DFT results

compound; symmetry; case; theory; remark; result
amorphous Al2O3 surface with an OH density of 7.2 nm⁻²; -; "reaction O-H* + Mo(PhEt)2 → O-Mo(PhEt)(PhEt·H)* (Mo(PhEt)2 = bis(ethylbenzene)molybdenum) at a full inhibitor layer of acetylacetone (enol) (bound by Hacac + OH* → C5H7O2* + H2O; 3.6 per nm²), less one molecule per cell,, 1.11 nm² supercell, gas pressure 10 Pa"; transition-state theory on HSE06-D3(BJ)//r2SCAN+rVV10; "not checked against measurements; a lower path may exist; an unconfirmed saddle; crowded by its periodic images; one patch of a glass that a learned potential made; the slab has a lower form; with estimated vibrations"; log10 of the rate constant of the reaction from the adsorbed state in s⁻¹ (250 °C) -19.8
adsorbed CCNH on Ni/Si-terminated NiSi(111); -; -; RPBE//rev-vdW-DF2; the same calculation in rev-vdW-DF2 missed its lab check; formation energy (against CH4(g), NH3(g) and H2(g)) 4.11 eV
Ge on In's site with added H near the interface of amorphous HfO2 on amorphous In3GaZn2O8; -; 3.3 Å into the amorphous In3GaZn2O8 from interface 1; DFT (r2SCAN); "one site in one model; its depth differs with its charge; not checked against measurements"; "binding energy (positive if bound) relative to a free H atom (Fermi level at the VBM of amorphous In3GaZn2O8) 3.94 eV; binding energy (positive if bound) relative to a free H atom (Fermi level at mid-gap of amorphous In3GaZn2O8) 3.35 eV; binding energy (positive if bound) relative to a free H atom (Fermi level at the CBM of amorphous In3GaZn2O8) 2.76 eV"
one Pt atom on suspended graphene with a V2 defect whose 4 dangling-bond atoms are exchanged alternately for N and O; -; -; HSE06+rVV10 on r2SCAN+rVV10 geometries; the same calculation in r2SCAN+rVV10 missed its lab check; "binding energy (at its deepest site, against the free atom, positive if bound) 3.16 eV; energy relative to the free atom (at the transition state for passing through) -1.69 eV; energy relative to an adatom on the pristine sheet (at its deepest site) -1.57 eV; energy relative to an adatom on the pristine sheet (at the transition state for passing through) -0.09 eV"
In-Ga-Zn oxide (amorphous, 3:1:1 metal atomic ratio); -; "H atom (neighbours Ga at 1.58 Å (which has 3 O), In at 2.23 Å (4 O); nearest O at 2.29 and 2.47 Å) at an O vacancy holding one H (charge 0; as H on metal; the missing O was bonded to 2 In, 1 Ga and 1 Zn; nearest metals In at 2.0 Å, In at 2.1 Å, In at 2.5 Å, Zn at 2.6 Å and Ga at 3.2 Å)"; HSE06 on r2SCAN geometries; "not checked against measurements; a learned potential made the glass; this form is never the stable one in HSE06"; "isotropic ¹H hyperfine coupling 42.5 MHz; principal ¹H hyperfine value (smallest in size) 40.6 MHz; principal ¹H hyperfine value (middle in size) 42.3 MHz; principal ¹H hyperfine value (largest in size) 44.8 MHz"
a-Si3N4 with 4.3 NH2/nm² and 4.3 NH/nm²; -; "tricarbonyl(trimethylenemethane)ruthenium adsorbed on a full inhibitor layer of hexafluoroacetylacetone (enol) (bound by Hhfac + NH2* → C5HO2F6* + NH3; 1.7 per nm²), 1.16 nm² supercell, gas pressure 10 Pa"; transition-state theory on rev-vdW-DF2//r2SCAN+rVV10; "not checked against measurements; one patch of a glass that a learned potential made; the slab has a lower form; with estimated vibrations"; log10 of the equilibrium fractional coverage by the intact molecule, ignoring reactions (250 °C) -10.3
bare Mo(110); -; reaction RuO4 → Ru* + O* + O* + O* + O*, 1.12 nm² cell, gas at 10 Pa; transition-state theory on r2SCAN+rVV10; this method missed its lab check on sticking probabilities; "Arrhenius activation energy of the reaction from the adsorbed state (250 °C) 2.84 eV; log10 of the prefactor of the reaction from the adsorbed state in s⁻¹ (250 °C) 13.9; log10 of the rate constant of the reaction from the adsorbed state in s⁻¹ (250 °C) -13.4; log10 of the reverse rate constant in s⁻¹ (250 °C) -62.8; log10 of the reaction probability per collision (250 °C) 0.0"
CH2CHCH* → CHCHCH* + H* step on the Si-terminated PtSi(011) slab (axes b < a < c); -; -; optB88-vdW//rev-vdW-DF2; "the same calculation in rev-vdW-DF2 missed its lab check; the barrier may be too low, as DFT didn't follow the whole path"; activation barrier from the adsorbed reactant 1.58 eV
neutral Nb atom interacting with a neutral Lu atom in vacuum; -; for the lowest-energy unrestricted determinant found; scalar-relativistic PBE0; unlike r2SCAN's; "net number of unpaired spins (1.4 Å apart) 2; net number of unpaired spins (1.5 Å apart) 2; net number of unpaired spins (1.6 Å apart) 2; net number of unpaired spins (1.8 Å apart) 2"
Cu; No. 225; substrate-free layer, 3.1 nm thick, parallel to the (111) plane, 15-atomic-layer slab, ordered N adsorption on the top side at 9 × 10¹⁴ atoms/cm², conduction along [10-1] at 300 K, site-projected within atomic spheres; DFT (r2SCAN); the adsorbed layer is unstable against desorbing as molecules; "share of the ballistic conductance (layer 6 from the top) 6.5 %; share of the ballistic conductance (layer 7 from the top) 6.4 %; share of the ballistic conductance (layer 8 from the top) 6.5 %; share of the ballistic conductance (layer 9 from the top) 6.5 %; share of the ballistic conductance (layer 10 from the top) 6.4 %; share of the ballistic conductance (layer 11 from the top) 6.4 %"
amorphous InGaZnO4 of low density (5.53 g/cm³); -; "O atom (bonded to 2 In and 1 Zn; to 2 In and 2 Zn without the defect; 3.00 Å from the defect) at interstitial H (charge -1; as H on metal; nearest metals In at 1.7 Å, Ga at 2.9 Å, In at 2.9 Å, Ga at 3.4 Å and Ga at 3.5 Å)"; DFT (r2SCAN); "such values missed their lab check; a learned potential made the glass; usually not the lowest form at this charge; includes a lasting rearrangement of the glass"; "quadrupole coupling C_Q of ¹⁷O 5.01 MHz; field-gradient asymmetry η 0.52"
CaF2-type NiSi2; -; Fe-for-Ni substitution; DFT-PBEsol; not checked against measurements; "relaxation volume -4.7 Å³; slope of the formation energy with tensile biaxial strain in the (001) plane 27 meV/%; slope of the formation energy with tensile strain under uniaxial stress along [100] 8 meV/%"
gas-phase dissociative ionization e⁻ + Se(OMe)2 → Se(OMe) + OCH3⁺ (rearranged) + 2 e⁻; -; -; ωB97M-V//ωB97X-D3(BJ); not checked against measurements; thermochemical threshold energy at 0 K 9.53 eV
an O vacancy in amorphous In-Ga-Zn oxide (In:Ga:Zn = 1:2:1); -; 171-atom sample no. 4; HISS + transition-state theory with r2SCAN prefactors; "a learned potential made the glass; not checked against measurements; corrected for the glass's own relaxation"; "log10 of the defect's diffusivity in cm²/s (charge +2, at 100 °C) -27.6; log10 of the defect's diffusivity in cm²/s (charge +2, at 200 °C) -22.2; log10 of the defect's diffusivity in cm²/s (charge +2, at 300 °C) -18.6; log10 of the defect's diffusivity in cm²/s (charge +2, at 400 °C) -16.1"
neutral Mo atom interacting with a neutral Ru atom in vacuum; -; for the lowest-energy unrestricted determinant found; scalar-relativistic MP2; unlike r2SCAN's; "net number of unpaired spins (0.45 Å apart) 2; net number of unpaired spins (0.5 Å apart) 2"
[Cu(C2HO4)(H2O)5]+ (solvent: water); -; "octahedral, doublet, ligand bound by 1 carboxyl O, protonated at carboxyl O; ligand, in any protonation state: oxalate"; ωB97M-V/SMD//B3LYP-D4 with no outer waters; -; "Wiberg bond order from Cu to the ligand's carboxyl O 0.22; lowest Wiberg bond order from Cu to water 0.07; highest Wiberg bond order from Cu to water 0.19"